formula  symmetry  case  theory  remark  enthalpy of formation [eV atom⁻¹]  experiment
In2AlGaS4  C2  C2 order with 33% unlike pairs  PET-OMAD-S (machine-learned potential)  -  -0.68  -
LaCoAl2  Cmcm  -  PBE  -  -0.36  -
PbSnZnSe3  I4mm  -  WC  -  -0.45  -
C10H5ClSe3  P-1  -  r²SCAN+D3(BJ)  -  0.15  -
FeZn6  Fm-3m  spins ferromagnetic  r2SCAN  -  0.02  -
Y2LuScS6  C2/m  -  r2SCAN  doubtful: it includes the strain energy of another functional's geometry  -2.34  -
CsNa2P  Fm-3m  -  PBEsol  -  -0.18  -
delta-WN  -  -  RPA@r²SCAN  -  -0.08  formation enthalpy = -24.5 kJ/mol (δ, WC-type, 298 K)
ZrB12  Fm-3m  -  r²SCAN-L  -  -0.22  -
Ta8Pt  I4/mmm  -  PBEsol  -  -0.19  -
YAu3Si2  P6/mmm  -  HSE06  -  -0.25  -
KBeP  P6_3/mmc  -  MACE-MPA-0 (machine-learned potential)  -  -0.44  -